DFT results

Ga_As near the HfO2/GaAs(110) interface, depth 5.2 Å into GaAs from interface 1 (top GaAs(110)/HfO2 interface), bonded to 4 Ga
functional: TASK
remark: one site in one model; one charge is only metastable; its depth differs with its charge; the same calculation in HSE06 missed its lab check
transition level above valence band of GaAs (+2/+1): -0.35 eV